First-principles data

HSE predicts that orthorhombic MgSiN2 (space group Pna21) (-0.8% uniaxial strain along [001]) has a cell volume per atom of 11 Å^3/atom.